Simulation summary

non-crystalline InGaZnO4, O atom (bonded to 2 In and 1 Ga; 3.87 Å from the defect) at an O vacancy holding two H (charge +2; as one H on metal and a hydroxyl; the missing O was bonded to 2 In, 1 Ga and 1 Zn; nearest metals Ga at 2.0 Å, In at 2.2 Å, Zn at 2.5 Å, In at 2.5 Å and Zn at 3.2 Å)
functional: r²SCAN
remark: not checked against measurements; a learned potential made the glass; without the cell's charged background, about 0.2 eV higher per unit of positive charge; with the core hole its sign may differ
initial-state oxygen 1s core-electron binding energy minus its mean value in the film without defects: -0.05 eV
O 1s binding energy shift in the initial-state approximation, relative to the same atom without the defect: -0.02 eV

4H-SiC (P63mc), Co on Si's site, 4H polytype, charge 0, spin 1/2, on the hexagonal site of Si, about Cs symmetry, nucleus: C with 3 Si at 1.87 to 1.89 Å and 1 Co at 1.93 Å, 1.93 Å from the atom with the most spin, mean of 2 alike
functional: HSE06
remark: may be spin-contaminated
carbon-13 contact hyperfine coupling: -39.1 MHz
anisotropic ¹³C HFC A_aniso (A∥ = A_iso + 2A_aniso): -14.2 MHz
Voronoi spin population of the atom: -0.155 electrons
net s-electron spin within the atom's projector augmented-wave sphere: -0.009 electrons
local p-channel spin population (PAW-sphere projection): -0.095 electrons

amorphous indium zinc oxide with an atomic In:Zn ratio of 1:3, Zn atom (bonded to 4 O; 2.70 Å from the defect) at interstitial H (charge -1; as a hydroxyl; nearest metals In at 2.3 Å, Zn at 2.4 Å, Zn at 2.6 Å, In at 2.7 Å and Zn at 2.7 Å)
functional: LAK on r2SCAN geometries
remark: such values missed their lab check; a learned potential made the glass; it may ionize in a larger cell; metals trap two of the electrons, and in HSE06 such forms are almost never as stable as charge +1
⁶⁷Zn NQCC (C_Q): 26.2 MHz

wurtzite zinc oxide, Zn-site Ru, charge +1, spin 5/2, about C3v symmetry, nucleus: Ru with 4 O at 2.04 to 2.05 Å, part of the defect and with the most spin
functional: r2SCAN on HSE06 geometries
Voronoi spin population of the atom: 3.669 electrons

elementary step Rh(CH2CHCH2)(CO)* + * → Rh(CO)* + CH2CHCH2* on Rh(211)
functional: optB88-vdW//rev-vdW-DF2
remark: the same calculation in rev-vdW-DF2 missed its lab check; no saddle, and the path may rise further
barrier along the proposed path, relative to the adsorbed reactant: 0.00 eV

gaseous (dimethylamino)trimethylsilane (SiMe3(NMe2)), C atom (bonded to 3 H and N; one of 2 alike), isolated molecule
functional: HSE06 ΔSCF on r2SCAN+rVV10 geometries
C 1s binding energy (referenced to the vacuum level, calibrated to one measured line): 291.17 eV
XPS chemical shift of C 1s vs. C bonded to 4 H in CH4(g): 0.33 eV

CHCHCHCHCHCH2CHC on Al-terminated θ-CuAl2(001)
functional: optB88-vdW//rev-vdW-DF2
remark: the same calculation in rev-vdW-DF2 missed its lab check
formation energy referenced to gas-phase CH4 and H2: 7.89 eV

Cl⁻ + CF⁺ ion-pair channel of gas-phase CFCl under electron impact
functional: r2SCAN-D4//ωB97X-D3(BJ)
remark: not checked against measurements
thermochemical reaction threshold ΔE(0 K): 9.37 eV

bare W(110), (cyclopentadienyl)tris(dimethylamido)hafnium adsorbed on a full inhibitor layer of thiophene (bound by thiophene → C4H4S*; 2.7 per nm²), less one molecule per cell,, 1.48 nm² cell, gas at 10 Pa
functional: transition-state theory on r2SCAN+rVV10
remark: not checked against measurements; with estimated vibrations
log10 of the equilibrium site occupancy (fraction of sites) by the intact molecule at 250 °C, neglecting reactions: -5.6

wurtzite AlN doped with 8.33% Nd on the cation sites, stress-free, one quasi-random Al44Nd4N48 cell, single domain
functional: r2SCAN+rVV10
remark: not checked against measurements
C11: 346 GPa
C12: 138 GPa
C13: 111 GPa
C33: 339 GPa
C44: 102 GPa

gaseous PBr⁻, doublet, anion of: phosphorus monobromide
functional: ωB97X-D3(BJ)
P Hirshfeld charge: -0.64 e
Br Hirshfeld charge: -0.36 e
spin population (Hirshfeld) of the phosphorus atom: 0.91
spin population (Hirshfeld) of the bromine atom: 0.09

initially bare TiN(100), after adsorbing 11.2 H per nm², 0.71 nm² cell
functional: r2SCAN+rVV10
remark: a rebuilt layer, which a real surface needn't reach; from a provisional projection
mean ICOHP of the intact Ti–N back bonds before modification, for surface Ti bonded to 1 H of the added atoms: -3.38 eV
avg. ICOHP (Ti–N back bonds, intact), after modification, surface Ti bound to 1 added H: -3.47 eV

polar orthorhombic (Pca21) ZrO2 with Ce on 6.25% of the cation sites, clamped to the polar phase's (111) plane at 0% biaxial strain, in its own lowest orientation, one quasi-random Zr30Ce2O64 cell
functional: r2SCAN+rVV10
remark: not checked against measurements
calculated band gap Eg (counting any defect levels): 2.4 eV

tricarbonyl(2,3-dimethylbutadiene)ruthenium adsorbed on Ru(0001), with a quarter layer of O in hcp hollows (2×2), coverage 0.99 per nm², intact
functional: rev-vdW-DF2
remark: at best metastable, as a reacted form is lower in r2SCAN+rVV10
minimum Ru–Ru bond length, adsorbate to surface: 2.73 Å

hydroxylated ZrO2(-111) in the monoclinic phase, with 4.5 bridging OH/nm², reaction Hf(OtBu)4 → Hf(OtBu)3* + OtBu* (Hf(OtBu)4 = tetrakis(tert-butoxo)hafnium), 1.33 nm² cell
functional: rev-vdW-DF2//r2SCAN+rVV10
remark: r2SCAN+rVV10 missed its lab check on barriers; a lower path may exist; crowded by its periodic images; includes a rearrangement of the surface; the saddle may be that of another motion
Ea from the adsorbed state: 1.03 eV

atomic C adsorbed on N-terminated ε-TaN(10-11)
functional: rev-vdW-DF2
net Bader charge of the adsorbate: -1.37 e
ΔΦ_ads at an area of 1.12 nm² per adsorbate: 0.32 eV
highest-frequency harmonic mode of the adsorbate: 586 cm⁻¹

H atom elimination from GaH3(PH3) upon gas-phase electron capture to leave the GaH2(PH3)⁻ anion
functional: ωB97M-V//ωB97X-D3(BJ)
remark: not checked against measurements
thermochemical reaction threshold ΔE(0 K): 2.44 eV

gaseous In(SH), name: (sulfanyl)indium
functional: ωB97M-V without VV10//ωB97X-D3(BJ)
remark: not checked against measurements
static isotropic electronic polarizability α_iso: 10.5 Å³

beta-gallium oxide (No. 12), O-site P, charge 0, spin 1/2, on the O site with 3 Ga at a mean 1.91 Å, about Cs symmetry, nucleus: Ga with 4 O at 1.84 to 1.87 Å, 3.06 Å from the atom with the most spin, mean of 2 alike
functional: HSE06
remark: this charge is never the stable one; the isotropic part lacks core polarization
⁶⁹Ga principal hyperfine coupling constant (smallest in magnitude): -25.6 MHz
⁶⁹Ga principal hyperfine coupling constant (second largest in magnitude): -29.0 MHz
largest-magnitude principal value of the ⁶⁹Ga hyperfine tensor: -29.6 MHz

SiO2(101) (α-cristobalite, single SiOH: 4.9 nm⁻²), C atom (in a molecule with no bond to the surface; bonded to H, N and C; one of 2 alike) of intact adsorbed pyrrole, coverage 0.61 per nm²
functional: r2SCAN ΔSCF on r2SCAN+rVV10 geometries
remark: its lab check passed, but had no case like this
C 1s BE (vs. E_vac of the adsorbate-free surface, one-point calibration to experiment): 290.63 eV

the aqueous cleavage of the Si-Si bond of Si(SiH3)(OH)2-SiH3 (a cluster model of silicon) by water (helped by HF), 3 further explicit waters, etchant at 1 mol/L, direct path with no adduct
functional: ωB97M-V/SMD//B3LYP-D4
remark: this method missed its lab check
ΔE‡_elec(gas) contribution to ΔG‡ (25 °C): 56.2 kJ/mol
solvation part of ΔG_act (continuum model, T = 25 °C): -19.1 kJ/mol
ΔZPE term of the free-energy barrier ΔG‡ at 25 °C: 5.2 kJ/mol
thermal enthalpy term ΔH‡_therm of the Gibbs energy of activation at 25 °C: -3.9 kJ/mol
activation entropy term −TΔS‡ at 25 °C: 60.8 kJ/mol

(111) face of bare copper, ordered monolayer of the amine C18H39N (R-NH2 → RNH2*, R = octadecyl)
functional: BEEF-vdW on rev-vdW-DF2 geometries
remark: this kind of calculation missed its lab check
surface density that minimises the energy per adsorbed molecule (3.64, 4.55 and 5.21 compared): 4.55 molecules/nm²

reaction of adsorbed MoBr4 with adsorbed H to form adsorbed MoBr3 and adsorbed HBr on the Si-terminated (110) facet of Mo3Si
functional: rev-vdW-DF2
remark: this method puts whole depositions too far uphill
energy of reaction with all species adsorbed separately: 0.40 eV

amorphous Si3N4 with areal densities of 4.3 × 10¹⁴ NH2/cm² and 4.3 × 10¹⁴ NH/cm², O atom (in CO; bonded to C) of reacted CO (inserted into a surface Si-N bond), coverage 0.86 per nm²
functional: HSE06 ΔSCF on r2SCAN+rVV10 geometries
remark: its lab check passed, but had no case like this; one small patch, and a learned potential made the glass; the surface is metastable, as it has a lower form; other products may be lower
O 1s BE (vs. E_vac of the adsorbate-free surface, one-point calibration to experiment): 534.80 eV